Calculated properties

AMSET without the carriers' screening of phonons (r²SCAN's bands fitted to HSE06's, with spin-orbit coupling) predicts that Ga₂Se₅ (space group C2) (temperature: 900, bands: hse06, carriers: holes, doping: 19) has a p-type carrier mobility at 900 K computed with AMSET of 3 cm²/(V s), a second-best-axis μ_p at 900 K computed with AMSET of 4 cm²/(V s), a Fröhlich scattering fraction for holes in the impurity-free crystal at 900 K of 94 %, a hole POP scattering rate at 900 K (undoped crystal) of 406.0 per ps, a hole mobility at p = 10¹⁹ cm⁻³ and 900 K (AMSET) of 2 cm²/(V s) and an electrical conductivity σ computed with AMSET for 10¹⁹ cm⁻³ hole doping at 900 K of 4 S/cm.
AMSET without the carriers' screening of phonons (r²SCAN's bands fitted to HSE06's, with spin-orbit coupling) predicts that BeCu₂GeS₄ (space group I-42m) has a p-type carrier mobility at 900 K computed with AMSET of 16 cm²/(V s), a peak thermoelectric power factor (PF) for holes calculated with AMSET at 900 K of 22.8 μW/(cm K²), a thermoelectric power from AMSET for 10¹⁹ holes/cm³ at 900 K of 495 uV/K, a p-type zT_max at 900 K for an assumed κ_lat of 1.13, a second-best-axis μ_p at 900 K computed with AMSET of 15 cm²/(V s) and a hole POP scattering rate at 900 K (undoped crystal) of 115.4 per ps.
AMSET without the carriers' screening of phonons (r²SCAN's bands fitted to HSE06's, with spin-orbit coupling) predicts that CoLiSiTi (space group F-43m) (temperature: 900, bands: hse06, carriers: holes, doping: 19) has a p-type carrier mobility at 900 K computed with AMSET of 8 cm²/(V s), a second-best-axis μ_p at 900 K computed with AMSET of 8 cm²/(V s), a Fröhlich scattering fraction for holes in the impurity-free crystal at 900 K of 94 %, a hole POP scattering rate at 900 K (undoped crystal) of 138.3 per ps, a hole mobility at p = 10¹⁹ cm⁻³ and 900 K (AMSET) of 7 cm²/(V s) and an electrical conductivity σ computed with AMSET for 10¹⁹ cm⁻³ hole doping at 900 K of 12 S/cm.
AMSET without the carriers' screening of phonons (r²SCAN's bands fitted to HSE06's, with spin-orbit coupling) predicts that cubic BaSnO3 (space group Pm-3m) has a p-type carrier mobility at 900 K computed with AMSET of 1 cm²/(V s), a peak thermoelectric power factor (PF) for holes calculated with AMSET at 900 K of 6.1 μW/(cm K²), a thermoelectric power from AMSET for 10¹⁹ holes/cm³ at 900 K of 646 uV/K, a p-type zT_max at 900 K for an assumed κ_lat of 0.48, a second-best-axis μ_p at 900 K computed with AMSET of 1 cm²/(V s) and a hole POP scattering rate at 900 K (undoped crystal) of 1173.7 per ps.